* orthorhombic Ag₂Cs₂Te₄Ti in C222: r2SCAN+rVV10 mean Bader charge (Cs) 0.78 e, mean Bader charge (Ag) 0.06 e, mean Bader charge (Ti) 1.48 e, mean Bader charge (Te) -0.79 e
* monoclinic Ge₄InNi₂Tm₄ in C2/m: r2SCAN meta-GGA elastic constant (C11) 183 GPa, elastic constant (C12) 68.8 GPa, elastic constant (C13) 43.8 GPa, elastic constant (C22) 181 GPa, elastic constant (C23) 66.6 GPa, elastic constant (C33) 190 GPa
* monoclinic C₆H₄N₂S₂ in P2₁/c: r2SCAN+rVV10 mean Bader basin volume (C) 10.0 Å³, mean Bader basin volume (H) 5.8 Å³, mean Bader basin volume (N) 17.0 Å³, mean Bader basin volume (S) 23.9 Å³
* triclinic Cl₉TeW in P1̄: r2SCAN+U+rVV10 effective density of valence states at 300 K 7.7e+19 per cm³, distance to the next valence band of its spin 0.03 eV, distance to the valence top of the other spin 0.99 eV
* trigonal IMnO₆Rb in P312: HSE06 hybrid DFT calculated band gap 4.11 eV
* Sc5BS4 in I4/m: r2SCAN meta-GGA mean Bader basin volume (Sc) 10.6 Å³, mean Bader basin volume (B) 21.9 Å³, mean Bader basin volume (S) 24.5 Å³
* monoclinic AgNp₂Rb₃S₆ in C2/m: r2SCAN+rVV10 shifted to the HSE06 gap refractive index at 589 nm (perpendicular to the ab plane) 2.25, refractive index at 589 nm (at 26° from a) 2.68, refractive index at 589 nm (at 26° from b) 3.25
* orthorhombic CmPoCl in Pnma: r2SCAN+rVV10 electrons per atom (filled shells, Cm 6d) 1.8, electrons per atom (filled shells, Cm 5f) 7.1, band centre from the valence band top (filled shells, Cm 5f) -3.69 eV, electrons per atom (filled shells, Po 6p) 4.4, band centre from the valence band top (filled shells, Po 6p) -1.74 eV, electrons per atom (filled shells, Cl 3p) 5.3